DFT results

copper aluminum selenide (P42/m, #84), (101)-oriented surface, 12.5 Å thick layer / DFT (LDA) / VBM depth below vacuum 5.78 eV